Compound	Space group	System	Method	Remark	E_form [eV]
monoclinic H₂FeSO₅	C2/c	neutral oxygen vacancy (V_O) (3-fold site), 36-atom simulation cell, with respect to the elemental phases	DFT-LDA	-	3.19
tetragonal Cu₂GaAlSe₄	I4̄	neutral copper vacancy (V_Cu) (site 1 of 2), 40-atom simulation cell, with respect to the elemental phases	PET-MAD-S 1.6 (machine-learned potential)	-	0.12
monoclinic MgCdZn₂O₄	Pm	neutral oxygen self-interstitial (Oᵢ), 32-atom simulation cell, with respect to the elemental phases	MACE-MPA-0 (machine-learned potential)	-	1.16
monoclinic Cd₅Se₂Te₃	Cm	neutral cadmium antisite on the tellurium site (Cd_Te) (site 3 of 3), 30-atom simulation cell, with respect to the elemental phases	RPBE	doubtful: it includes the strain energy of another functional's geometry	2.79
rhombohedral AlIn₃O₆	R3	neutral hydrogen interstitial (Hᵢ), 40-atom simulation cell, with respect to the elemental phases	DFT (PBE)	-	0.96
rhombohedral InGaAsBi	R3m	neutral gallium vacancy (V_Ga), 28-atom simulation cell, with respect to the elemental phases	DFT (PBE)	-	1.52
rhombohedral SnBiSbTe₄	R3m	neutral tellurium vacancy (V_Te) (next to 3 Sb), 28-atom simulation cell, with respect to the elemental phases	r2SCAN+rVV10	doubtful: it includes the strain energy of another functional's geometry	1.84
trigonal TaC	P3m1	neutral tantalum vacancy (V_Ta) (site 1 of 5), carbon-rich, 30 atoms/cell	PET-MAD-S 1.6 (machine-learned potential)	-	3.60